r2SCAN shifted to the HSE06 gap run on monoclinic RbBi2(SeO3)F5 (P2_1/c, #14) finished: onset of direct absorption at 1 per μm = 4.90 eV, calculated onset above band gap = 0.10 eV, onset of direct absorption at 10 per μm = 5.36 eV, direct absorption at 589 nm = 0.00 per μm, efficiency of an ideal solar cell 0.5 μm thick by direct absorption = 0.0 %